Computed values

copper in Fm-3m, No. 225, solute element Ge at the (100)-oriented free surface, unreconstructed vicinal (9 -1 1) surface, steps along [011], terrace width 11.4 Å, one Ge per 7.6 Å of step length, Ge substituting for a surface-layer Cu atom at the foot of the step by PBEsol (remark: converged only to about 0.04 eV) → WF shift vs. the pristine surface 0.02 eV